1. LiCuClBr(11-20) slab (P3m1), t_film = 7.8 Å: HSE06 electron affinity (EA) 2.39 eV
2. GeSc2Se2Te2 (Imm2): PBE formation energy from the elements -0.98 eV atom⁻¹
3. Pt5S3Se7 (P3m1): rev-vdW-DF2 lattice parameter a 3.721 Å, unit-cell edge length c 24.88 Å
4. Cd2ZnCl6 (C2/m), sheet, 2-layer: HSE06@PBE ionization potential 8.88 eV
5. α-tin(II) sulfide (Pnma), sheet, 1L: MACE-MPA-0 (machine-learned potential) (remark: doubtful: it includes the strain energy of another functional's geometry) formation energy from the elements -0.41 eV atom⁻¹
6. Mg3Zn2CdS3Se3 (P31m): PBEsol+D3(BJ) (remark: doubtful: it includes the strain energy of another functional's geometry) formation energy from the elements -1.02 eV atom⁻¹
7. HfSi4C5 (I-4), (100) surface, 7.1 Å film: r²SCAN electron affinity (EA) 5.09 eV
8. MgHgS2 (R3m), Li on the Mg site (Li_Mg), substitution level 1/7: PET-OMat-S (machine-learned potential) ΔE_sub 1.29 eV
9. 1T-tin(IV) selenide (P-3m1), sheet, 2-layer: LDA electron effective mass m* 0.30 m_0
10. GaAlB4As6 (Cm): PBE formation energy from the elements 0.02 eV atom⁻¹
11. barium disilicide (BaSi2) (P6/mmm), (11-20) facet, t_film = 4.1 Å: LDA density of states N(E) averaged over approximately EF ± 0.2 eV 0.389 states/eV per atom
12. YSc4Ga2N7 (Cm): PBE (remark: doubtful: it includes the strain energy of another functional's geometry) formation energy from the elements -1.27 eV atom⁻¹